DFT results

formula; symmetry; theory; electronic density of states near the Fermi level (within about 0.2 eV) [states/eV per atom]; GH [GPa]; Hill-averaged Young's modulus [GPa]; elastic stiffness constant C11 [GPa]; elastic stiffness constant C12 [GPa]; elastic stiffness constant C13 [GPa]
HfAgNiAl; P63mc; GGA-PBEsol; 0.579; 64.67; 169.3; 236.0; 118.0; 93.75